Computed values

Within DFT (PBE), TiNbCuRuAl4 (Pmm2, #25) (1 + 1 superlattice) is found to have a Cu–neighbour distance averaged over the 12 closest atoms of 2.801 Å. Within DFT (PBEsol), Ag4CoCuSn2 (Pm, #6) (1 + 1 superlattice) is found to have a Cu–neighbour distance averaged over the 12 closest atoms of 2.845 Å and a Co–neighbour distance averaged over the 12 closest atoms of 2.858 Å.